First-principles data

Compound	System	Functional	¹³C Fermi contact term a [MHz]	Anisotropic ¹³C HFC A_aniso (A∥ = A_iso + 2A_aniso) [MHz]	Voronoi spin population of the atom [electrons]	l = 0 projected spin population in the atom's PAW sphere [electrons]	p-projected spin magnetization within the atom's PAW sphere [electrons]
germanium	complex formed by substitutional Bi and substitutional C (Bi_{Ge}–C_{Ge}), at the measured lattice, charge 0, spin 1/2, about C3v symmetry, nucleus: C with 3 Ge at 2.03 to 2.04 Å and 1 Bi at 2.56 Å, part of the defect and with the most spin	HSE06	183	31.7	0.366	0.030	0.189